{"formula": "Cr₃GaGe₂Ti₃", "sg": "P6̄2m", "xc": "DFT (r2SCAN)", "average volume per atom [Å³/atom]": 15.0}
{"formula": "FeO₄Zn₃", "sg": "P1", "xc": "r2SCAN+U", "average volume per atom [Å³/atom]": 11.9}
{"formula": "BNiTa", "sg": "Pmmn", "xc": "DFT (r2SCAN)", "average volume per atom [Å³/atom]": 10.9}
{"formula": "MgP₅PtSc₃", "sg": "P3m1", "xc": "r2SCAN+rVV10", "average volume per atom [Å³/atom]": 18.2}
{"formula": "BFeNi", "sg": "P4/nbm", "xc": "DFT (r2SCAN)", "average volume per atom [Å³/atom]": 8.8}
{"formula": "Ag₃Bi₂Sn₅", "sg": "P3̄m1", "xc": "r2SCAN+rVV10", "average volume per atom [Å³/atom]": 25.9}
{"formula": "Ba2Cu6Ga11", "sg": "R-3m", "xc": "DFT (r2SCAN)", "average volume per atom [Å³/atom]": 17.5}
{"formula": "beta-germanium diselenide", "sg": "P2₁/c", "xc": "r2SCAN+rVV10", "average volume per atom [Å³/atom]": 29.4}
{"formula": "TaMnSi2", "sg": "Cmmm", "xc": "DFT (r2SCAN)", "average volume per atom [Å³/atom]": 13.3}
{"formula": "Mg2MnSnO6", "sg": "P-1", "xc": "r2SCAN+U+rVV10", "average volume per atom [Å³/atom]": 10.4}
{"formula": "Na2CrReO6", "sg": "P21/c", "xc": "r2SCAN+U", "average volume per atom [Å³/atom]": 10.7}
{"formula": "CoFe₂Tc", "sg": "Cmcm", "xc": "DFT (PBEsol)", "average volume per atom [Å³/atom]": 10.8}
{"formula": "As₂Ba₅C", "sg": "Pnma", "xc": "DFT (r2SCAN)", "average volume per atom [Å³/atom]": 33.3}
{"formula": "O₆SbScTi", "sg": "P321", "xc": "r2SCAN+rVV10", "average volume per atom [Å³/atom]": 10.9}
{"formula": "IrRuSe₆Ta", "sg": "C2/m", "xc": "r2SCAN+rVV10", "average volume per atom [Å³/atom]": 21.4}
{"formula": "HfPtSe₆Te", "sg": "P2/m", "xc": "r2SCAN+rVV10", "average volume per atom [Å³/atom]": 24.8}